NbNi3 (space group Pmmn) by r2SCAN meta-GGA => average DOS within approximately ±0.2 eV of the Fermi level 0.622 states/eV per atom